compound, space group, method, result
Ag4TeS5, I4/m, PET-OMat-S (machine-learned potential), elastic constant C44 18.15 GPa; highest zone-centre vibration of the computed cell 237.0 cm⁻¹; Poisson's ratio (Hill average) 0.367; longitudinal speed of sound in a polycrystal 3.645 km/s; transverse speed of sound in a polycrystal 1.673 km/s; elastic Debye temperature 207.7 K
rhombohedral LaHCl2, #160, PET-OMAD-S+D3(BJ) (machine-learned potential), elastic constant C44 7.75 GPa; Poisson's ratio (Hill average) 0.260